Simulation summary

Task: estimate the DFT-r2SCAN result for interstitial hydrogen near the interface of SiO2 with Si0.75Ge0.25(110) pseudomorphically strained to Si (0.3 Å into the Si0.75Ge0.25 from interface 1, bonded to 2 Si at charge +1, bonded to 1 Si at charge -1) (remark: one site in one model; a metastable level in HSE06; its rebonding leaves an atom further out short of a bond; the same calculation in HSE06 missed its lab check).
Answer: +1/0 trap level above the Si0.75Ge0.25 valence band edge 0.52 eV and 0/-1 trap level above the Si0.75Ge0.25 valence band edge 0.04 eV

Task: estimate the HISS result for B on Si's site with added H near the interface of pseudomorphic Si0.75Ge0.25 on Si(001) (3.4 Å into the Si from interface 1) (remark: one site in one model; one charge is only metastable; the passivant doesn't stay bonded at the defect; the same calculation in HSE06 missed its lab check).
Answer: 0/-1 trap level above the Si0.75Ge0.25 valence band edge 2.10 eV and 0/-2 trap level above the Si0.75Ge0.25 valence band edge 1.39 eV